{"compound": "LiDy2Ir2", "space_group": "Immm", "system": "(101) slab", "method": "r2SCAN", "work function [eV]": 2.66}
{"compound": "mullite-type Bi2Fe4O9", "system": "(001) slab, on: cation", "method": "r2SCAN+U", "adsorption energy of CO on a metal or metalloid ion [eV]": -0.40}
{"compound": "Ga2S3", "space_group": "R-3c", "method": "r2SCAN+rVV10", "shear modulus [GPa]": 34, "Young's modulus [GPa]": 92}
{"compound": "A15 V3Si", "space_group": "Pm-3n", "method": "r2SCAN", "mean energy of a set of vacancies [eV]": 2.39}
{"compound": "La2ZnO4", "space_group": "Pnma", "method": "HSE06", "volume [Å³ per atom]": 17.2}
{"compound": "Sc6As2S", "space_group": "C2/m", "method": "r2SCAN", "elongation of the equilibrium shape": 1.02, "flatness of the equilibrium shape": 1.08, "share of the equilibrium shape on its main form of face [%]": 43, "mean surface energy of the equilibrium shape [J/m²]": 1.083, "formation energy of a 5 nm particle [eV per atom]": -1.025, "sphericity of the equilibrium shape": 0.91}
{"compound": "BaIr", "space_group": "R-3m", "method": "r2SCAN+rVV10", "largest atomic moment [μB]": 0.51, "magnetisation [T]": 0.14, "size of the spin polarisation at Fermi level [%]": 26, "lead of parallel spins over the best other order [meV per magnetic atom]": 33}
{"compound": "ZrRhCu", "space_group": "Pnma", "system": "(001) slab", "method": "r2SCAN", "work function [eV]": 4.33}
{"compound": "Ba15CaO4F24", "space_group": "Cm", "method": "PBE0", "energy of formation [eV per atom]": -3.78}
{"compound": "Zn2GeSiN4", "space_group": "P21", "method": "G0W0@r2SCAN, before the exciton", "calculated band gap by G0W0, before the exciton [eV]": 4.45}
{"compound": "Hf2CoAl8", "space_group": "P4/mmm", "method": "r2SCAN", "net moment [μB per atom]": 0.00}
{"compound": "CsPt4Ge4", "space_group": "I4/m", "method": "r2SCAN", "shear modulus [GPa]": 41, "Young's modulus [GPa]": 109}
{"compound": "2H-WSe2", "space_group": "P63/mmc", "method": "r2SCAN+D4", "energy of formation [eV per atom]": -0.62, "measured": "formation enthalpy -185.3 kJ/mol (298 K)"}
{"compound": "ZnBeSi2N4", "space_group": "Pc", "method": "DD-r2SCANH with spin-orbit coupling", "excess of the least direct gap over the band gap by DD-r2SCANH [eV]": 0.08}
{"compound": "CsCl-type MgAu", "system": "(211) slab", "method": "r2SCAN", "work function [eV]": 3.94}
{"compound": "La32GeN31", "space_group": "Pm-3m", "method": "r2SCAN", "calculated band gap [eV]": 0.00}
{"compound": "pyrochlore Y2Ti2O7", "system": "(111) slab", "method": "r2SCAN+rVV10", "remark": "may be polar", "surface energy [J/m²]": 1.65}
{"compound": "Hf15TiO32", "space_group": "Cm", "system": "(001) slab", "method": "r2SCAN", "surface energy [J/m²]": 1.26}
{"compound": "Cu2ZrSe3", "space_group": "C2/m", "method": "r2SCAN", "energy of formation [eV per atom]": -0.89}
{"compound": "ZrPdAs", "space_group": "Pmmn", "system": "(101) slab", "method": "r2SCAN", "work function [eV]": 3.95}
{"compound": "orthorhombic BiSbSe3", "method": "r2SCAN+rVV10", "calculated least direct gap [eV]": 1.04}
{"compound": "Eu2CdTl", "space_group": "Fm-3m", "method": "r2SCAN+rVV10", "net moment [μB per atom]": 0.00}
{"compound": "MnTi2O4", "space_group": "I41/a", "method": "r2SCAN+U+rVV10", "volume [Å³ per atom]": 11.5}
{"compound": "Co21Sn2B6", "space_group": "Fm-3m", "method": "r2SCAN", "remark": "with most of the surface rearranged", "share of the equilibrium shape on {100} [%]": 27}
{"compound": "Sc4HfN4", "space_group": "R-3m", "method": "r2SCAN+rVV10", "shear modulus [GPa]": 98, "Young's modulus [GPa]": 246}
{"compound": "Zr7N8", "space_group": "C2/m", "method": "r2SCAN+rVV10", "bulk modulus [GPa]": 241}
{"compound": "Cu2Mn3O8", "space_group": "C2/m", "method": "r2SCAN+U", "net moment [μB per atom]": 0.00}
{"compound": "Hf2SnC MAX phase", "system": "(0001) slab", "method": "r2SCAN", "adsorption energy of C by r2SCAN [eV]": 1.21}
{"compound": "CdCN2", "space_group": "R-3m", "method": "B3LYP", "net moment [μB per atom]": 0.00}
{"compound": "La4AuTe3", "space_group": "Cmmm", "system": "(010) surface", "method": "r2SCAN+rVV10", "surface energy [J/m²]": 0.68}
{"compound": "MAB phase Mn2AlB2", "space_group": "Cmmm", "method": "r2SCAN", "bulk modulus [GPa]": 138}
{"compound": "ScInS3", "space_group": "Cmc21", "method": "DD-RSH-CAM with spin-orbit coupling", "calculated band gap [eV]": 3.20}